Simulation summary

According to PBEsol+DMFT at 600 K, CoSb2S2O4F12 in P-1 has a proportion of states on the magnetic ions at that gap's poorer edge of 2 %. According to r²SCAN, Ag2Mg2SiO5 in I4/mcm has a ΔEf of -1.9 eV/atom.